First-principles data

Mg$_3$ZnSe$_4$ (P$\bar{4}$3m) by r2SCAN+rVV10 -> highest hole effective mass in any crystal direction 1.13 m_0, energy separation between the highest and second-highest valence bands at the VBM k-point 0.00 eV, smallest energy separation to the next band among states near the valence band maximum 0.00 eV, abs(E$_v$↑ − E$_v$↓) 0.00 eV
PbZn$_{15}$Ge$_{16}$O$_{48}$ (R3) by r2SCAN -> highest hole effective mass in any crystal direction 13.32 m_0, energy separation between the highest and second-highest valence bands at the VBM k-point 1.82 eV, smallest energy separation to the next band among states near the valence band maximum 1.71 eV, abs(E$_v$↑ − E$_v$↓) 0.00 eV
InAl2N3 (Cmc21) by r2SCAN -> highest hole effective mass in any crystal direction 2.93 m_0, energy separation between the highest and second-highest valence bands at the VBM k-point 0.06 eV, smallest energy separation to the next band among states near the valence band maximum 0.00 eV, abs(E$_v$↑ − E$_v$↓) 0.00 eV
BiCu$_{16}$In$_8$Al$_7$Se$_{16}$S$_{16}$ (P1) by r2SCAN -> highest hole effective mass in any crystal direction 3.55 m_0, energy separation between the highest and second-highest valence bands at the VBM k-point 0.22 eV, smallest energy separation to the next band among states near the valence band maximum 0.00 eV, abs(E$_v$↑ − E$_v$↓) 0.00 eV
Zn$_3$BeSe$_4$ (I$\bar{4}$2m) by r2SCAN -> highest hole effective mass in any crystal direction 0.65 m_0, energy separation between the highest and second-highest valence bands at the VBM k-point 0.00 eV, smallest energy separation to the next band among states near the valence band maximum 0.00 eV, abs(E$_v$↑ − E$_v$↓) 0.00 eV
BaGe$_4$O$_9$ (P321) by r2SCAN (remark: or more) -> highest hole effective mass in any crystal direction 50 m_0